[the study of doping limits (r2SCAN, against HSE06's band edges)] Ag2GaAlO4 in P-3m1: p-type Fermi-level pinning energy above the valence-band maximum = -0.41 eV
[the study of doping limits (r2SCAN, against HSE06's band edges)] Sr2SnO4 in P42/ncm: p-type Fermi-level pinning energy above the valence-band maximum = 0.95 eV, n-type pinning energy below the CBM = 0.18 eV